First-principles data

Formula & Space group & System & Theory & Remark & Highest-frequency Γ mode without LO–TO splitting [cm^-1] \\
\hline
CsMg$_{4}$PAs$_{2}$ & P4/mmm, No. 123 & biaxially strained by +2% in the (100) plane, cell otherwise fixed & DFT (LDA) & without LO-TO splitting & 317 \\
CdGaSbSe & R3m, No. 160 & at the lattice parameters of CdGaAsSe & DFT-PBEsol & without LO-TO splitting & 261 \\
FeNi$_{4}$ & Immm, No. 71 & - & DFT-PBEsol & without LO-TO splitting & 280 \\
InYScAl & F$\bar{4}$3m, No. 216 & - & DFT (LDA) & without LO-TO splitting & 240 \\
GaAl$_{2}$B$_{2}$N$_{5}$ & R3m, No. 160 & (0001) plane strained biaxially by -1.5% & DFT-PBEsol & without LO-TO splitting & 1191 \\
L12 VPt$_{3}$ & - & [001] axis strained uniaxially by -3% & DFT-r2SCAN & without LO-TO splitting & 198 \\
PbBrI & R$\bar{3}$m, No. 166 & (0001) plane strained biaxially by +2% & r²SCAN+D3(BJ) & without LO-TO splitting & 128 \\
Zr$_{2}$SnPtSe$_{8}$ & P3m1, No. 156 & - & r²SCAN+D3(BJ) & without LO-TO splitting & 267 \\